Computed values

[r2SCAN] monoclinic HfO2 (P21/c), interstitial Au, charge +1, atom: O with 1 Au at 2.07 Å and 3 Hf at 2.15 to 2.22 Å, 2.1 Å from the defect: net Bader charge on O in the ground state = -1.15 e, Bader charge difference Δq of O (defective minus pristine crystal) = 0.14 e
[r2SCAN] α-quartz silica (P3_221), fluorine–zirconium defect pair (F(O)–Zr(Si)), net charge +1 e: O Bader charge (one atom, 4.8 Å from the defect center) = -1.61 e, O Bader charge (one atom, 6.0 Å from the defect center) = -1.61 e
[r2SCAN on r2SCAN+rVV10 geometries] amorphous Al2O3 with 7.2 OH per nm², surface O atom (bonded to H and 2 Al; accepting an H bond from O, donating an H bond to Cl; 2.5 Å below the adsorbate-free surface's top heavy atom) beside intact adsorbed TaCl5, coverage 0.90 per nm² (remark: one small patch, and a learned potential made the glass; the surface is metastable, as it has a lower form; a bond of the surface opens): net Bader charge of the oxygen atom in the ground state = -1.56 e, q_Bader(O) with the core hole (hole charge included) = -0.94 e